DFT results

When gaseous Ho(O2CtBu)3 in the saturated vapor over solid Ho(O2CtBu)3 (chain structure, space group P63/m, an ordered model of a disordered crystal) is calculated with r²SCAN+rVV10//rev-vdW-DF2 (remark: the same calculation in rev-vdW-DF2 missed its lab check on differences between like compounds; melting and decomposition are ignored; the volume may be wrong, to judge by measurements; a very soft mode may overstate the entropy and pressure), the y$_i$ at T$_{sat}$(1 Torr) is 0.94. When gaseous MgC12H20N2 in the saturated vapor over solid Mg2(C8H11N2)2(tBu)2 (C8H11N2 has SMILES CC(C)N=Cc1ccc[n-]1) (molecular crystal, space group P-1, 1 formula unit per primitive cell) is calculated with r²SCAN+rVV10//rev-vdW-DF2 (remark: the same calculation in rev-vdW-DF2 missed its lab check on differences between like compounds; melting and decomposition are ignored), the y$_i$ at T$_{sat}$(1 Torr) is 0.76. When gaseous GaC8ClH19N in the saturated vapor over solid Ga2(NEt2)2(tBu)2Cl2 (crystalline molecular solid, P-1 symmetry, primitive-cell Z = 1) is calculated with rev-vdW-DF2 (remark: this method missed its lab check on differences between like compounds; melting and decomposition are ignored; this method overstates metal-organics' vapor pressures, on average over tenfold; a very soft mode may overstate the entropy and pressure; this functional's sublimation energies depend on the pseudopotentials), the y$_i$ at T$_{sat}$(1 Torr) is 0.020. When gaseous MgC11H21NO3 in the saturated vapor over solid Mg2(dmamp)2(acac)2 (crystalline molecular solid, P-1 symmetry, primitive-cell Z = 1) is calculated with r²SCAN-D4//rev-vdW-DF2 (remark: the same calculation in rev-vdW-DF2 missed its lab check on differences between like compounds; melting and decomposition are ignored; this method overstates metal-organics' vapor pressures, on average over tenfold), the y$_i$ at T$_{sat}$(1 Torr) is 7.9e-10.